## Gd$_{5}$Mo$_{2}$O$_{12}$ (gadolinium molybdenum oxide) in C2/m
r²SCAN results
formation energy: -3.27 eV per atom